Computed values

Compound  Space group  Functional  Heat of formation [eV atom⁻¹]
LiCuInAlSe4  I-4  vdW-DF3-opt2  -0.74